Q: What does PBE give for orthorhombic Ta3NiC4 (Immm)?
A: The density of states N(E) averaged over approximately EF ± 0.2 eV is 0.405 states/eV per atom.

Q: What does PBEsol give for monoclinic NiNbO2S2 (Pm) (P = 8 GPa)?
A: The density of states N(E) averaged over approximately EF ± 0.2 eV is 0.538 states/eV per atom.

Q: What does LDA give for PtNiCu2Al4 (Pmmm) (-3% biaxial strain in the (001) plane)?
A: The density of states N(E) averaged over approximately EF ± 0.2 eV is 0.271 states/eV per atom.

Task: estimate the PBEsol result for trigonal NiCoIn (P3m1).
Answer: density of states N(E) averaged over approximately EF ± 0.2 eV 1.179 states/eV per atom, spin polarization near the Fermi level -58.36 % and highest spin magnetic moment among all atomic sites 1.630 μ_B

Task: estimate the optB88-vdW result for FeB-type TiSi (Pnma) (-2.25% biaxial strain in the (001) plane, other dimensions held).
Answer: density of states N(E) averaged over approximately EF ± 0.2 eV 0.308 states/eV per atom

Task: estimate the PBEsol result for hexagonal Rh6PbGe (P-6m2) ((0001) in-plane biaxial strain of +1.2%).
Answer: density of states N(E) averaged over approximately EF ± 0.2 eV 0.882 states/eV per atom

Task: estimate the MS2 result for NiCu4 (R-3m).
Answer: density of states N(E) averaged over approximately EF ± 0.2 eV 0.472 states/eV per atom

Q: What does PBE give for hexagonal TaNb2N3 (P-6m2)?
A: The density of states N(E) averaged over approximately EF ± 0.2 eV is 0.089 states/eV per atom.